Computed values

According to r²SCAN, La2Pt2GeAs in P-6m2 has a theoretical energy gap including spin-orbit interaction of 0.00 eV.
According to r²SCAN, Co7Ir3 in Amm2 has a theoretical energy gap including spin-orbit interaction of 0.00 eV.
According to r²SCAN, CaRuIrC2 in I-4m2 has a theoretical energy gap including spin-orbit interaction of 0.00 eV.
According to r²SCAN, CrPt6Au in P4/mmm has a theoretical energy gap including spin-orbit interaction of 0.00 eV.
At the r²SCAN level, HfMnAs in Pnma shows a theoretical energy gap including spin-orbit interaction of 0.00 eV.
At the r²SCAN level, Y2AuSn in Amm2 shows a theoretical energy gap including spin-orbit interaction of 0.00 eV.
At the HSE06 level, Na9LaSi4S12 in C2 shows a theoretical energy gap including spin-orbit interaction of 3.48 eV.
According to r2SCAN+rVV10, La3SiTe2 in Fddd has a theoretical energy gap including spin-orbit interaction of 0.00 eV.
According to HSE06, Y2BiAs in P6_3/mmc has a theoretical energy gap including spin-orbit interaction of 0.00 eV.
At the r²SCAN level, Ca2MgSnN in P4/mmm shows a theoretical energy gap including spin-orbit interaction of 0.00 eV.
At the r2SCAN+rVV10 level, Rb4Pa3NpS12 in Im-3m shows a theoretical energy gap including spin-orbit interaction of 0.27 eV.
According to r²SCAN, Zr4AgAuN2 in Amm2 has a theoretical energy gap including spin-orbit interaction of 0.00 eV.
According to r²SCAN, Zr2GaSb in P2_1/m has a theoretical energy gap including spin-orbit interaction of 0.00 eV.
At the r²SCAN level, Hf4InC2Bi in P-6m2 shows a theoretical energy gap including spin-orbit interaction of 0.00 eV.
According to r²SCAN, Hf2MnCo2Al5 in P4/mbm has a theoretical energy gap including spin-orbit interaction of 0.00 eV.
At the r²SCAN level, Ni5Ir in C2/m shows a theoretical energy gap including spin-orbit interaction of 0.00 eV.
At the r²SCAN level, VCuSb in P4/nmm shows a theoretical energy gap including spin-orbit interaction of 0.00 eV.
At the r²SCAN level, TaRhAu2 in I-4m2 shows a theoretical energy gap including spin-orbit interaction of 0.00 eV.
At the r2SCAN+rVV10 level, Ag2SnAsTe4 in P2/m shows a theoretical energy gap including spin-orbit interaction of 0.00 eV.
According to HSE06, CaPdTe in P-6m2 has a theoretical energy gap including spin-orbit interaction of 0.00 eV.
According to r²SCAN, Ir3Te4Se2 in C2/m has a theoretical energy gap including spin-orbit interaction of 0.00 eV.
According to r²SCAN, Y2IrPdSi4 in Amm2 has a theoretical energy gap including spin-orbit interaction of 0.00 eV.
According to r2SCAN+rVV10, Sr2IrN in I-42d has a theoretical energy gap including spin-orbit interaction of 0.00 eV.
At the r²SCAN level, Mg3MnTa2N6 in C2/m shows a theoretical energy gap including spin-orbit interaction of 0.00 eV.
According to r²SCAN, WNi4Pt in F-43m has a theoretical energy gap including spin-orbit interaction of 0.00 eV.
At the r²SCAN level, Ca3PtCu3 in C2/m shows a theoretical energy gap including spin-orbit interaction of 0.00 eV.
According to r²SCAN, Cu2AgAu2Al2 in C2/m has a theoretical energy gap including spin-orbit interaction of 0.00 eV.
According to r²SCAN, Sr2ZnSbO6 in P21/c has a theoretical energy gap including spin-orbit interaction of 0.00 eV.
According to r²SCAN, La3Mg2Pt3 in P63/mcm has a theoretical energy gap including spin-orbit interaction of 0.00 eV.
At the HSE06 level, Ba4TeSeI2 in P2/m shows a theoretical energy gap including spin-orbit interaction of 0.00 eV.
According to r²SCAN, Ti4BTe2 in I4/m has a theoretical energy gap including spin-orbit interaction of 0.00 eV.
According to r²SCAN, Ag5Au5Al2 in C2/m has a theoretical energy gap including spin-orbit interaction of 0.00 eV.